Relaxed structures from a DFT study of the Se vacancy at the Zn core of the 30° Shockley partial in ZnSe (F-43m)

They can include metastable forms and reference structures, such as a clean host or a free molecule. Learned potentials proposed many of the starting structures, and made any amorphous part.

The defect in the dipole's cell (Se287Zn288), relaxed in r2SCAN:
575
Lattice="21.4935 -19.6491 0.9503 20.2659 19.6491 -1.1305 0 0 16.0278" pbc="T T T"
Zn 27.229 10.258 -0.55
Se 11.009 9.372 -0.525
Se 24.924 9.415 -0.47
Se 27.233 12.685 -0.492
Se 15.692 6.111 -0.374
Se 22.657 6.141 -0.387
Zn 24.952 6.977 -0.445
Zn 13.326 10.176 -0.411
Se 13.357 12.652 -0.418
Zn 22.633 13.499 -0.38
Zn 22.723 3.694 -0.291
Zn 18 6.923 -0.337
Se 17.986 9.385 -0.349
Zn 20.297 10.211 -0.305
Se 20.312 12.662 -0.329
Zn 15.685 13.458 -0.332
Se 22.667 15.944 -0.316
Zn 18.074 16.759 -0.245
Se 25.238 -0.41 -0.087
Zn 20.608 0.412 -0.086
Zn 27.484 0.47 -0.105
Zn 13.696 0.388 -0.035
Se 16.158 -3.693 0.142
Zn 18.445 -2.865 0.082
Zn 25.421 -2.871 0.117
Se 30.206 -3.631 0.237
Se 13.908 -6.968 0.319
Se 27.866 -6.949 0.255
Zn 30.19 -6.138 0.334
Zn 11.543 -2.867 0.28
Zn 9.286 -6.148 0.532
Se 9.269 -3.733 0.604
Zn 32.558 -2.922 0.584
Se 37.232 -3.726 0.677
Zn 4.728 -2.854 0.745
Se 39.69 -0.431 0.817
Se 4.807 -0.405 0.852
Se 32.771 -0.423 0.862
Zn 37.413 0.41 0.866
Zn 9.39 0.275 1.041
Zn 2.542 0.423 0.952
Se 37.58 2.859 1.055
Zn 5.127 3.671 1.194
Zn 33.078 3.796 1.19
Se 33.061 6.211 1.253
Zn 30.742 0.67 1.399
Se 9.819 2.758 1.369
Se 30.747 3.036 1.425
Zn 7.526 6.893 1.403
Zn 28.409 7.034 1.433
Se 28.403 9.455 1.441
Se 12.171 6.043 1.541
Zn 26.087 13.51 1.527
Zn 12.175 3.532 1.593
Zn 26.157 3.726 1.638
Se 26.131 6.159 1.553
Zn 14.484 6.877 1.622
Zn 21.489 6.94 1.628
Se 14.501 9.357 1.594
Zn 23.778 10.229 1.556
Se 23.775 12.668 1.607
Se 16.956 2.849 1.727
Se 23.896 2.859 1.724
Zn 19.251 3.667 1.744
Se 19.188 6.121 1.665
Se 21.472 9.39 1.668
Zn 16.819 10.177 1.665
Se 16.844 12.641 1.666
Zn 19.166 13.468 1.693
Se 19.215 15.924 1.743
Zn 21.544 16.771 1.706
Se 21.785 -0.417 1.933
Se 28.706 -0.407 1.925
Zn 17.145 0.399 1.916
Zn 24.063 0.417 1.907
Se 14.879 -0.426 1.973
Se 24.253 -16.771 2.107
Zn 19.643 -15.952 2.134
Se 19.626 -3.682 2.096
Se 26.634 -3.668 2.146
Zn 14.97 -2.869 2.136
Zn 21.924 -2.868 2.084
Se 19.703 -13.499 2.205
Se 26.666 -13.506 2.226
Zn 22.029 -12.675 2.189
Se 22.042 -10.216 2.21
Zn 17.405 -9.391 2.243
Zn 24.365 -9.409 2.228
Se 17.378 -6.949 2.224
Se 24.353 -6.942 2.193
Zn 19.683 -6.132 2.178
Zn 26.672 -6.147 2.239
Zn 28.958 -2.896 2.192
Zn 15.12 -12.642 2.284
Se 29.027 -10.263 2.325
Se 15.09 -10.211 2.315
Zn 12.745 -6.134 2.328
Se 12.701 -3.716 2.28
Zn 31.35 -9.452 2.42
Se 31.359 -6.959 2.36
Zn 10.454 -9.386 2.463
Se 10.442 -6.965 2.519
Zn 33.695 -6.191 2.536
Se 33.738 -3.707 2.592
Zn 8.133 -2.826 2.62
Se 5.828 -3.712 2.731
Zn 36.094 -2.913 2.688
Zn 40.861 0.405 2.835
Se 1.381 -0.42 2.95
Se 36.236 -0.444 2.857
Zn 6.018 0.366 2.862
Zn 33.993 0.459 2.887
Se 8.227 -0.467 2.971
Zn 36.477 3.713 3.071
Se 6.267 2.84 3.199
Se 34.148 2.887 3.172
Zn 31.909 7.029 3.277
Zn 8.67 3.502 3.388
Zn 29.55 3.83 3.447
Se 8.681 6.033 3.411
Se 29.59 6.237 3.424
Zn 10.999 6.873 3.526
Se 11.03 9.367 3.485
Se 24.95 9.408 3.541
Zn 27.246 10.261 3.465
Se 27.236 12.686 3.515
Se 13.436 2.799 3.636
Se 27.332 2.889 3.648
Se 15.697 6.104 3.631
Se 22.674 6.124 3.623
Zn 24.962 6.972 3.566
Zn 13.364 10.167 3.608
Se 13.368 12.646 3.593
Zn 22.645 13.488 3.634
Zn 15.729 3.638 3.706
Zn 22.726 3.683 3.726
Zn 18.011 6.912 3.675
Se 18.004 9.373 3.663
Zn 20.312 10.2 3.697
Se 20.327 12.648 3.684
Zn 15.703 13.443 3.681
Se 22.67 15.937 3.695
Se 20.44 2.857 3.761
Zn 18.092 16.72 3.776
Se 11.443 -0.508 3.862
Se 18.325 -0.416 3.938
Se 25.242 -0.413 3.938
Zn 20.604 0.411 3.922
Zn 27.489 0.466 3.904
Zn 13.652 0.324 3.983
Se 20.769 -16.787 4.13
Zn 23.108 -15.956 4.115
Se 16.152 -3.686 4.149
Se 23.116 -3.678 4.104
Zn 18.441 -2.863 4.09
Zn 25.423 -2.874 4.131
Se 23.175 -13.494 4.189
Zn 18.565 -12.667 4.216
Zn 25.51 -12.688 4.223
Se 18.562 -10.218 4.241
Se 25.53 -10.217 4.238
Zn 20.88 -9.401 4.214
Se 20.859 -6.946 4.186
Zn 16.206 -6.125 4.23
Zn 23.171 -6.138 4.189
Se 30.203 -3.627 4.242
Se 16.244 -13.494 4.276
Zn 13.933 -9.39 4.333
Zn 27.861 -9.425 4.308
Se 13.909 -6.961 4.328
Se 27.862 -6.941 4.259
Zn 30.186 -6.133 4.34
Zn 11.562 -2.843 4.324
Se 11.615 -10.199 4.457
Zn 9.284 -6.131 4.545
Se 9.271 -3.723 4.605
Zn 32.555 -2.919 4.589
Se 37.239 -3.738 4.688
Zn 4.727 -2.856 4.758
Se 39.695 -0.458 4.828
Se 4.811 -0.407 4.878
Se 32.769 -0.421 4.868
Zn 37.423 0.402 4.872
Zn 2.545 0.416 4.97
Se 37.584 2.853 5.06
Zn 5.114 3.674 5.189
Zn 33.081 3.797 5.198
Se 33.064 6.211 5.265
Zn 30.742 0.671 5.409
Se 9.908 2.77 5.445
Se 30.751 3.036 5.435
Zn 7.519 6.905 5.38
Zn 28.417 7.035 5.443
Se 12.204 6.093 5.549
Se 28.387 9.454 5.472
Zn 26.079 13.508 5.531
Zn 12.217 3.608 5.595
Zn 26.161 3.725 5.649
Se 26.144 6.154 5.558
Zn 14.523 6.908 5.629
Zn 21.518 6.941 5.628
Se 14.571 9.379 5.617
Zn 23.795 10.208 5.556
Se 23.776 12.659 5.623
Se 16.957 2.856 5.73
Zn 19.25 3.687 5.747
Se 19.2 6.134 5.681
Se 21.496 9.381 5.686
Zn 16.926 10.17 5.718
Se 16.866 12.633 5.686
Zn 19.214 13.382 5.745
Zn 21.539 16.752 5.716
Zn 10.28 0.28 5.776
Se 23.891 2.885 5.756
Se 19.227 15.865 5.767
Se 21.786 -0.405 5.944
Se 28.707 -0.406 5.937
Zn 17.149 0.409 5.928
Zn 24.059 0.439 5.924
Se 14.885 -0.427 5.992
Se 24.247 -16.775 6.116
Zn 19.644 -15.95 6.141
Se 19.627 -3.675 6.103
Zn 21.924 -2.858 6.093
Se 19.703 -13.498 6.213
Se 26.661 -13.504 6.228
Zn 22.03 -12.676 6.197
Se 22.041 -10.216 6.218
Zn 24.365 -9.41 6.237
Se 17.381 -6.945 6.231
Se 24.353 -6.943 6.202
Zn 19.685 -6.126 6.186
Se 26.636 -3.671 6.157
Zn 14.98 -2.866 6.156
Zn 28.959 -2.894 6.201
Zn 15.122 -12.64 6.292
Se 29.024 -10.255 6.32
Se 15.097 -10.209 6.326
Zn 17.41 -9.388 6.251
Zn 12.744 -6.15 6.346
Zn 26.673 -6.149 6.25
Se 12.713 -3.731 6.301
Zn 31.349 -9.453 6.415
Se 31.356 -6.958 6.362
Zn 10.441 -9.392 6.48
Se 10.437 -6.971 6.528
Zn 33.691 -6.188 6.533
Se 33.735 -3.705 6.594
Zn 8.163 -2.861 6.641
Se 5.843 -3.707 6.739
Zn 36.09 -2.911 6.686
Zn 40.86 0.407 6.835
Se 8.219 -0.442 6.908
Se 36.235 -0.443 6.86
Zn 5.985 0.432 6.88
Zn 33.993 0.46 6.891
Se 1.373 -0.435 6.958
Zn 36.48 3.712 7.075
Se 6.279 2.877 7.196
Se 34.15 2.887 7.18
Zn 31.908 7.028 7.288
Zn 8.678 3.615 7.376
Se 8.675 6.1 7.405
Se 29.589 6.237 7.438
Zn 29.553 3.831 7.455
Zn 11.011 6.883 7.535
Zn 24.964 6.978 7.549
Se 11.023 9.375 7.484
Zn 27.192 10.254 7.493
Se 27.214 12.677 7.526
Se 13.464 2.839 7.645
Se 15.725 6.128 7.643
Se 24.886 9.403 7.586
Zn 13.349 10.173 7.584
Se 13.359 12.653 7.591
Se 27.335 2.893 7.661
Zn 15.768 3.665 7.723
Se 22.662 6.195 7.664
Zn 18.031 6.957 7.701
Se 18.188 9.402 7.718
Se 20.366 12.481 7.735
Zn 15.687 13.458 7.666
Zn 22.618 13.464 7.658
Se 22.666 15.911 7.702
Se 20.444 2.888 7.768
Zn 22.715 3.746 7.756
Zn 18.085 16.74 7.752
Se 11.458 -0.462 7.943
Se 18.338 -0.4 7.946
Se 25.243 -0.409 7.945
Zn 20.611 0.438 7.932
Zn 27.489 0.471 7.915
Zn 13.7 0.398 7.985
Zn 20.72 9.934 8.013
Se 20.771 -16.786 8.136
Zn 23.11 -15.955 8.125
Se 23.117 -3.674 8.11
Zn 25.423 -2.87 8.138
Zn 18.449 -2.85 8.099
Se 23.177 -13.494 8.197
Zn 18.566 -12.665 8.223
Zn 25.515 -12.692 8.233
Se 18.565 -10.217 8.25
Se 25.532 -10.221 8.246
Zn 20.881 -9.398 8.221
Se 20.86 -6.943 8.193
Zn 16.211 -6.124 8.238
Zn 23.171 -6.135 8.196
Se 16.165 -3.684 8.159
Se 30.203 -3.629 8.249
Se 16.246 -13.495 8.282
Zn 13.935 -9.393 8.343
Zn 27.866 -9.436 8.316
Se 13.915 -6.966 8.34
Se 27.864 -6.948 8.267
Zn 30.186 -6.135 8.344
Zn 11.542 -2.865 8.301
Se 11.616 -10.199 8.466
Zn 9.271 -6.155 8.551
Se 9.267 -3.741 8.622
Zn 32.555 -2.919 8.594
Se 37.233 -3.727 8.686
Zn 4.722 -2.874 8.762
Se 39.69 -0.445 8.825
Se 4.806 -0.422 8.872
Se 32.771 -0.422 8.873
Zn 37.417 0.406 8.876
Zn 2.544 0.414 8.968
Zn 9.393 0.263 9.075
Se 37.583 2.856 9.068
Zn 5.127 3.668 9.209
Zn 33.083 3.796 9.205
Se 33.066 6.21 9.272
Zn 30.744 0.671 9.415
Se 9.824 2.751 9.386
Se 30.753 3.035 9.444
Zn 7.524 6.892 9.415
Zn 23.238 9.935 9.434
Zn 28.396 7.029 9.452
Zn 21.576 7.577 9.476
Se 28.382 9.45 9.468
Zn 25.992 13.417 9.537
Zn 12.179 3.532 9.607
Se 12.18 6.045 9.553
Se 26.118 6.173 9.58
Zn 14.495 6.882 9.624
Se 14.523 9.363 9.593
Zn 16.845 10.187 9.597
Se 23.684 12.471 9.611
Zn 19.167 13.443 9.632
Se 17.016 2.917 9.74
Se 23.897 2.89 9.75
Zn 26.162 3.747 9.656
Se 19.341 6.283 9.668
Se 16.838 12.647 9.67
Se 19.216 15.902 9.744
Zn 21.543 16.759 9.71
Zn 19.313 3.8 9.752
Se 21.789 -0.4 9.948
Se 28.71 -0.407 9.944
Zn 24.061 0.444 9.93
Zn 17.17 0.453 9.929
Se 14.905 -0.399 9.986
Se 24.255 -16.778 10.121
Zn 19.644 -15.951 10.146
Se 19.631 -3.673 10.11
Zn 21.927 -2.855 10.099
Zn 14.979 -2.848 10.15
Se 19.703 -13.498 10.219
Se 26.665 -13.509 10.24
Zn 22.029 -12.675 10.202
Se 22.042 -10.215 10.224
Zn 24.365 -9.408 10.242
Se 17.383 -6.944 10.24
Se 24.354 -6.942 10.207
Zn 19.687 -6.124 10.193
Se 26.638 -3.67 10.162
Zn 28.961 -2.895 10.208
Zn 15.124 -12.642 10.299
Se 29.025 -10.264 10.334
Se 15.099 -10.211 10.335
Zn 17.411 -9.387 10.259
Zn 12.742 -6.13 10.343
Zn 26.674 -6.148 10.254
Se 12.709 -3.71 10.294
Zn 31.346 -9.451 10.419
Se 31.354 -6.958 10.369
Zn 10.437 -9.388 10.484
Se 10.437 -6.967 10.534
Zn 33.689 -6.187 10.536
Se 33.734 -3.704 10.601
Zn 8.098 -2.866 10.631
Se 5.792 -3.782 10.744
Zn 36.088 -2.908 10.69
Zn 40.861 0.408 10.836
Se 36.234 -0.441 10.866
Zn 6.014 0.357 10.882
Zn 33.991 0.46 10.898
Se 8.212 -0.504 10.988
Se 1.377 -0.431 10.962
Zn 36.479 3.713 11.083
Se 6.269 2.831 11.212
Se 34.15 2.886 11.188
Zn 31.906 7.027 11.291
Zn 8.671 3.499 11.399
Se 8.679 6.03 11.422
Se 29.586 6.236 11.44
Se 24.774 9.423 11.448
Zn 27.114 10.244 11.432
Zn 29.552 3.831 11.463
Se 22.593 6.274 11.527
Zn 10.996 6.87 11.531
Se 11.015 9.365 11.485
Se 27.199 12.669 11.522
Se 13.448 2.805 11.646
Se 15.714 6.116 11.636
Zn 18.042 6.894 11.647
Zn 24.914 6.998 11.59
Zn 13.339 10.174 11.581
Se 13.356 12.651 11.596
Zn 22.674 13.464 11.603
Se 27.333 2.894 11.664
Zn 15.74 3.648 11.71
Zn 22.699 3.809 11.693
Se 17.939 9.373 11.668
Se 20.305 12.703 11.689
Zn 15.683 13.458 11.672
Se 22.664 15.915 11.699
Zn 18.076 16.745 11.75
Se 20.446 2.899 11.767
Se 11.441 -0.507 11.862
Se 18.335 -0.395 11.949
Se 25.246 -0.411 11.947
Zn 20.611 0.444 11.929
Zn 27.491 0.472 11.919
Zn 13.652 0.328 11.987
Se 20.771 -16.786 12.141
Zn 23.11 -15.956 12.126
Se 23.12 -3.675 12.115
Zn 25.426 -2.872 12.144
Zn 18.445 -2.847 12.101
Zn 20.047 10.378 12.084
Se 23.175 -13.494 12.202
Zn 18.568 -12.666 12.23
Zn 25.51 -12.688 12.236
Zn 20.883 -9.399 12.228
Se 20.862 -6.944 12.199
Zn 16.207 -6.118 12.242
Zn 23.173 -6.136 12.202
Se 16.157 -3.677 12.161
Se 16.247 -13.495 12.29
Se 18.566 -10.217 12.257
Se 25.531 -10.217 12.251
Zn 13.931 -9.388 12.345
Zn 27.863 -9.427 12.319
Se 13.91 -6.959 12.339
Se 27.864 -6.942 12.273
Se 30.205 -3.629 12.257
Zn 11.548 -2.844 12.328
Zn 30.188 -6.134 12.353
Se 11.613 -10.201 12.467
Zn 9.257 -6.148 12.551
Se 9.259 -3.738 12.614
Zn 32.556 -2.919 12.603
Se 37.23 -3.727 12.692
Zn 4.721 -2.872 12.761
Se 39.689 -0.44 12.828
Se 4.801 -0.421 12.889
Se 32.771 -0.422 12.882
Zn 37.415 0.409 12.882
Zn 2.541 0.418 12.977
Se 37.583 2.858 13.076
Zn 5.116 3.673 13.199
Zn 33.082 3.796 13.212
Se 33.064 6.21 13.277
Zn 30.744 0.67 13.423
Se 30.752 3.034 13.45
Zn 7.518 6.905 13.391
Zn 28.394 7.038 13.448
Se 28.341 9.457 13.428
Se 9.905 2.768 13.455
Zn 23.799 10.238 13.54
Zn 26.089 13.515 13.548
Zn 12.214 3.604 13.601
Se 12.195 6.088 13.556
Se 26.113 6.169 13.568
Zn 14.514 6.894 13.631
Zn 21.492 6.917 13.611
Se 14.485 9.37 13.611
Se 23.774 12.674 13.63
Se 16.951 2.854 13.742
Se 23.874 2.905 13.714
Zn 26.147 3.735 13.655
Se 19.182 6.127 13.688
Se 21.478 9.388 13.699
Zn 16.782 10.192 13.695
Se 16.835 12.654 13.684
Zn 19.146 13.505 13.723
Zn 21.546 16.764 13.717
Zn 10.28 0.279 13.777
Zn 19.245 3.673 13.765
Se 19.206 15.945 13.761
Se 21.785 -0.402 13.948
Zn 17.146 0.404 13.941
Zn 24.053 0.455 13.916
Se 14.882 -0.429 13.999
Se 28.709 -0.408 13.951
Se 24.248 -16.775 14.127
Se 19.629 -3.674 14.112
Zn 21.926 -2.857 14.102
Zn 19.645 -15.95 14.153
Se 19.704 -13.498 14.226
Se 26.661 -13.505 14.24
Zn 22.031 -12.675 14.21
Se 22.044 -10.216 14.232
Se 17.381 -6.945 14.242
Se 24.355 -6.943 14.215
Zn 19.686 -6.125 14.197
Se 26.639 -3.673 14.169
Zn 14.975 -2.869 14.166
Zn 28.962 -2.896 14.216
Zn 15.121 -12.64 14.304
Se 29.023 -10.256 14.332
Se 15.096 -10.209 14.338
Zn 17.409 -9.388 14.264
Zn 24.367 -9.41 14.251
Zn 26.676 -6.151 14.264
Se 12.706 -3.732 14.305
Zn 31.348 -9.454 14.426
Se 31.356 -6.96 14.376
Zn 12.736 -6.152 14.352
Zn 10.409 -9.396 14.471
Se 10.427 -6.976 14.53
Zn 33.691 -6.189 14.548
Se 33.737 -3.706 14.61
Zn 8.162 -2.86 14.649
Zn 36.09 -2.908 14.701
Se 5.841 -3.702 14.751
Zn 40.855 0.409 14.844
Se 8.216 -0.44 14.909
Se 36.237 -0.441 14.875
Zn 5.984 0.436 14.882
Zn 33.993 0.459 14.907
Se 1.372 -0.425 14.967
Zn 36.477 3.715 15.09
Se 6.278 2.879 15.208
Se 34.149 2.886 15.195
Zn 31.901 7.028 15.295
Zn 8.677 3.618 15.386
Se 8.672 6.101 15.417
Se 29.579 6.239 15.438
Zn 29.545 3.832 15.464
Zn 11.008 6.879 15.548
Se 13.447 2.829 15.654
Se 27.326 2.893 15.663
Zn 15.749 3.646 15.732
Se 20.439 2.858 15.779
Se 11.453 -0.465 15.946
Se 18.33 -0.417 15.957
Se 20.77 -16.784 16.15
Zn 23.11 -15.953 16.136
Se 23.116 -3.677 16.12
Se 23.178 -13.493 16.211
Zn 18.566 -12.666 16.237
Zn 25.516 -12.691 16.246
Zn 20.88 -9.4 16.234
Se 20.859 -6.945 16.205
Zn 16.206 -6.132 16.248
Zn 23.17 -6.137 16.208
Se 16.245 -13.493 16.296
Se 18.563 -10.218 16.263
Se 25.534 -10.22 16.26
Zn 13.923 -9.396 16.347
Zn 27.869 -9.437 16.333
Se 11.6 -10.199 16.459
